Computed values

Q: What does BEEF-vdW give for the trigonal Hf2Zr3N4(10-10) surface (P-3m1, trigonal) (11.1 Å thick) (remark: doubtful: it includes the strain energy of another functional's geometry)?
A: The surface energy is 2.44 J/m².

Task: estimate the DFT (PBEsol) result for the monoclinic K2PbSSe(010) surface (P21/m, monoclinic) (6.5 Å thick).
Answer: surface energy 0.25 J/m²

Task: estimate the r2SCAN meta-GGA result for the monoclinic Rb5H3Cl2(010) surface (C2/m, monoclinic) (6.5 Å thick) (remark: doubtful: the cells may differ in a second way, such as a distortion that only some of them made, so their differences needn't come from the stated change).
Answer: surface energy 0.26 J/m²

Task: estimate the DFT (PBEsol) result for the orthorhombic Mg4La2PtPd(010) surface (Amm2, orthorhombic) (10.7 Å thick).
Answer: surface energy 1.06 J/m²

Task: estimate the MEAM (force field) result for the trigonal Pd2Cu7(10-10) surface (P-31m, trigonal) (7.8 Å thick).
Answer: surface energy 1.58 J/m²

Task: estimate the AM05 result for the rhombohedral Ag5Cu2(11-20) surface (R-3m, rhombohedral) (5.6 Å thick) (remark: doubtful: it includes the strain energy of another functional's geometry).
Answer: surface energy 1.35 J/m²

Task: estimate the MACE-MPA-0 (machine-learned potential) result for the (001) surface of Ti2Ni3 (Cmcm) (8.5 Å film).
Answer: surface energy 1.69 J/m²

Q: What does DFT (PBEsol) give for the (001) surface of EuGa (C2/m) (15.7 Å film)?
A: The surface energy is 0.77 J/m².